Simulation summary

At the DFT-PBEsol level, a (001)-oriented monoclinic GeSi3 surface (space group P2/m, monoclinic) (hydrogen-terminated film, 6.7 Å thick) (remark: doubtful) shows a γ (relative to bulk and molecular H2) of 0.220 J m⁻².
At the DFT (r2SCAN) level, a (110)-oriented beta-SiC surface (hydrogen-terminated film, 4.6 Å thick) shows a γ (relative to bulk and molecular H2) of -0.066 J m⁻².
At the DFT-PBE level, a (111)-oriented α-Ge surface (hydrogen-terminated film, 13.3 Å thick) shows a γ (relative to bulk and molecular H2) of 0.276 J m⁻².
According to PET-OMAD-S (machine-learned potential), a (110)-oriented monoclinic Ge2Si3 surface (space group C2/m, monoclinic) (hydrogen-terminated film, 7.7 Å thick) has a γ (relative to bulk and molecular H2) of 0.229 J m⁻².
According to DFT-PBEsol, a (11-20)-oriented rhombohedral SnSiGe2 surface (space group R3m, rhombohedral) (hydrogen-terminated film, 6.2 Å thick) has a γ (relative to bulk and molecular H2) of 0.246 J m⁻².
According to SevenNet-l3i5 (machine-learned potential), a (100)-oriented tetragonal Ge5Si surface (space group I-4m2, tetragonal) (hydrogen-terminated film, 6.1 Å thick) has a γ (relative to bulk and molecular H2) of 0.407 J m⁻².
At the DFT-PBE level, a (11-20)-oriented trigonal Si2GeSn surface (space group P3m1, trigonal) (hydrogen-terminated film, 6.2 Å thick) shows a γ (relative to bulk and molecular H2) of 0.167 J m⁻².
At the DFT-PBEsol level, a (101) slab of tetragonal SnSi2 (tin silicide) (space group I41/amd, tetragonal) (hydrogen-terminated film, 12.0 Å thick) shows a γ (relative to bulk and molecular H2) of 0.207 J m⁻².
According to DFT (LDA), a (11-20) slab of trigonal Sn3Ge (tin germanide) (space group P3m1, trigonal) (hydrogen-terminated film, 9.1 Å thick) (remark: doubtful: it includes the strain energy of another functional's geometry) has a γ (relative to bulk and molecular H2) of 0.366 J m⁻².
According to MACE-MPA-0 (machine-learned potential), a (100)-oriented orthorhombic SnGeSi surface (space group Imm2, orthorhombic) (hydrogen-terminated film, 4.1 Å thick) has a γ (relative to bulk and molecular H2) of 0.153 J m⁻².
According to PET-OMAD-S (machine-learned potential), a (11-20)-oriented trigonal Ge3Si surface (space group P3m1, trigonal) (hydrogen-terminated film, 8.0 Å thick) has a γ (relative to bulk and molecular H2) of 0.273 J m⁻².
According to PET-OMat-S (machine-learned potential), a (100) slab of orthorhombic SnGe3 (tin germanide) (space group Pmn21, orthorhombic) (hydrogen-terminated film, 6.3 Å thick) has a γ (relative to bulk and molecular H2) of 0.282 J m⁻².
At the SevenNet-0 (machine-learned potential) level, the (0001) surface of hexagonal diamond Si (space group P63/mmc) (15.9 Å film, hydrogen-capped) shows a γ (relative to bulk and molecular H2) of -0.062 J m⁻².
According to DFT-PBEsol, a (100)-oriented orthorhombic Si3GeSn2 surface (space group Imm2, orthorhombic) (hydrogen-terminated film, 8.2 Å thick) has a γ (relative to bulk and molecular H2) of 0.230 J m⁻².
At the DFT-PBEsol level, a (010)-oriented orthorhombic SnSi2Ge3 surface (space group Imm2, orthorhombic) (hydrogen-terminated film, 12.1 Å thick) shows a γ (relative to bulk and molecular H2) of 0.273 J m⁻².
According to revPBE, a (100)-oriented tetragonal Ge2Si surface (space group I-4m2, tetragonal) (hydrogen-terminated film, 8.0 Å thick) (remark: doubtful: it includes the strain energy of another functional's geometry) has a γ (relative to bulk and molecular H2) of 0.238 J m⁻².
According to DFT-PBE, a (110)-oriented alpha-Sn surface (hydrogen-terminated film, 4.7 Å thick) has a γ (relative to bulk and molecular H2) of 0.450 J m⁻².
According to PBE+D3(BJ), a (010) slab of orthorhombic SnGe5 (tin germanide) (space group Imm2, orthorhombic) (hydrogen-terminated film, 12.4 Å thick) (remark: doubtful: it includes the strain energy of another functional's geometry) has a γ (relative to bulk and molecular H2) of 0.520 J m⁻².
At the r2SCAN+SOC level, a (11-20)-oriented trigonal SiGe surface (space group P3m1, trigonal) (hydrogen-terminated film, 6.0 Å thick) (remark: doubtful: it includes the strain energy of another functional's geometry) shows a γ (relative to bulk and molecular H2) of 0.223 J m⁻².
At the r2SCAN+rVV10 level, a (010) slab of orthorhombic SnSi5 (tin silicide) (space group Imm2, orthorhombic) (hydrogen-terminated film, 17.8 Å thick) (remark: doubtful: it includes the strain energy of another functional's geometry) shows a γ (relative to bulk and molecular H2) of 0.262 J m⁻².
According to DFT (LDA), the (110) surface of SnGe (space group F-43m) (11.0 Å film, hydrogen-capped) (remark: doubtful: it includes the strain energy of another functional's geometry) has a γ (relative to bulk and molecular H2) of 0.363 J m⁻².
According to DFT (r2SCAN), the (11-20) surface of GeSi5 (space group P3m1) (7.8 Å film, hydrogen-capped) (remark: doubtful: it includes the strain energy of another functional's geometry) has a γ (relative to bulk and molecular H2) of 0.162 J m⁻².
According to DFT-PBEsol, a (100) slab of orthorhombic SnSi3 (tin silicide) (space group Pmn21, orthorhombic) (hydrogen-terminated film, 8.1 Å thick) has a γ (relative to bulk and molecular H2) of 0.200 J m⁻².